DFT results

crystal	system	theory	remark	result
bond-switching model of amorphous SiO₂ at normal density	reaction Si-O + NH3 → Si-NH2 + H-O of one molecule with one Si-O bond, avg. over 3 typical bond sites	r²SCAN on r²SCAN+rVV10 geometries	barely checked against measurements; the glass is a bond-switching model; probably about 0.2 eV too low, to judge by coupled cluster on molecules; at some sites the attacked bond doesn't fully break	barrier height ΔE‡ relative to the infinitely separated molecule and glass 2.11 eV
bare W(110)	reaction AlCl3 → AlCl2* + Cl* at a full inhibitor layer of aniline (bound by aniline → C6H6N* + ½ H2; 2.0 per nm²), 1.48 nm² cell	rev-vdW-DF2//r²SCAN+rVV10	not checked against measurements	apparent barrier (transition state vs. separated reactants) -2.24 eV; reaction barrier from the adsorbed state 0.27 eV; adsorbed-product state energy with respect to the isolated reactants -2.65 eV
amorphous Si3N4 with 4.3 NH2 and 4.3 NH per nm², carrying the product of N-H* + MoF6 → N-MoF5* + HF	reaction MoF5* + H2 → MoHF4* + HF, 1.16 nm² cell	HSE06-D3(BJ)//r²SCAN+rVV10 with a CCSD(T) cluster correction	not checked against measurements; its edge-sharing tetrahedra may be unusually reactive; one patch of a glass that a learned potential made; the precursor's own reaction is doubtful; the saddle may be that of another motion; the slab has a lower form	apparent barrier (transition state vs. separated reactants) 1.05 eV
bare TiN(100) surface	reaction HfCl4 → HfCl3* + Cl* at a full inhibitor layer of ethanol (bound by EtOH → C2H5O* + ½ H2; 6.7 per nm²), less one molecule per cell,, A = 1.78 nm² per cell	r²SCAN+rVV10	not checked against measurements; the top may be a constrained point on the way into the layer	apparent barrier (transition state vs. separated reactants) -0.38 eV; ETS(inhibited) − ETS(uninhibited), each at its best site 1.66 eV
bare ruthenium(0001)	reaction Ru(chd)(CO)3 → Ru(chd)(CO)2* + CO* (Ru(chd)(CO)3 = tricarbonyl(1,3-cyclohexadiene)ruthenium) at a full inhibitor layer of 3-hexyne (bound by hexyne → C6H9* + ½ H2; 3.2 per nm²), less one molecule per cell,, A = 1.57 nm² per cell	optB88-vdW//r²SCAN+rVV10	not checked against measurements; other bonds change too; the inhibitors move aside, over an unknown barrier; the top may be a constrained point on the way into the layer	apparent barrier (transition state vs. separated reactants) -0.02 eV; ETS(inhibited) − ETS(uninhibited), each at its best site 3.21 eV
amorphous Al₂O₃ with 7.2 OH/nm²	reaction O-H* + HfCl4 → O-HfCl3* + HCl at a full inhibitor layer of ethanol (bound by EtOH + OH* → C2H5O* + H2O; 5.4 per nm²), A = 1.11 nm² per cell	optB88-vdW//r²SCAN+rVV10	not checked against measurements; one patch of a glass that a learned potential made; the slab has a lower form	apparent barrier (transition state vs. separated reactants) 0.03 eV; reaction barrier from the adsorbed state 1.01 eV; ETS(inhibited) − ETS(uninhibited), each at its best site 1.55 eV; adsorbed-product state energy with respect to the isolated reactants 0.00 eV; reaction energy including product desorption, relative to the separated reactants -0.04 eV
amorphous TiO2	reaction Ti-O + NH3 → Ti-NH2 + H-O of one molecule with one Ti-O bond, lowest found in a search over such bonds	r²SCAN+rVV10	barely checked against measurements; a learned potential made the glass; probably about 0.2 eV too low, to judge by coupled cluster on molecules; the search is unsure in glasses with a metal; the attacked bond doesn't fully break	barrier height ΔE‡ relative to the infinitely separated molecule and glass 0.48 eV
bare copper(111)	reaction [C5H4N]* + Hf(MeCp)2Me(OMe) → Me* + [C5H4N]Hf(MeCp)2(OMe)* (Hf(MeCp)2Me(OMe) = methoxo(methyl)bis(methylcyclopentadienyl)hafnium) at a full inhibitor layer of pyridine (bound by pyridine → C5H4N* + ½ H2; 4.7 per nm²), less one molecule per cell,, A = 1.48 nm² per cell	r²SCAN+rVV10	not checked against measurements; from a constrained structure, not a true saddle	apparent barrier (transition state vs. separated reactants) 1.79 eV; reaction barrier from the adsorbed state 2.79 eV